Calculated properties

| Formula | Symmetry | Case | Method | Result |
|---|---|---|---|---|
| MgLaAu4Zn2 | R-3m | - | OFR2 | N(E) within ~0.2 eV of E_F 0.422 states/eV per atom |
| Al2Si2O7 | P21/c | (010) surface, 4.7 Å film | hybrid DFT (HSE06) | ionization potential 8.57 eV |